monoclinic Ga2O3, nearest-neighbor Li_Ga–Cl_O pair, charge +1, spin 1, on the Ga site with 4 O at a mean 1.84 Å and the O site with 3 Ga at a mean 1.91 Å, about Cs symmetry, nucleus: Ga with 6 O at 1.93 to 2.07 Å, 1.99 Å from the atom with the most spin, mean of 2 alike; DD-PBE0 on HSE06 geometries; ⁶⁹Ga quadrupole coupling constant: 11.6 MHz; spin-up minus spin-down electron count in the atom's Voronoi cell: -0.006 electrons
wurtzite GaN, nearest-neighbor In_Ga–Ca_Ga pair, charge +1, spin 1, about Cs symmetry, nucleus: Ga with 4 N at 1.93 to 1.96 Å, 1.96 Å from the atom with the most spin, mean of 2 alike; r2SCAN on HSE06 geometries; ⁶⁹Ga quadrupole coupling constant: 17.2 MHz; spin-up minus spin-down electron count in the atom's Voronoi cell: -0.007 electrons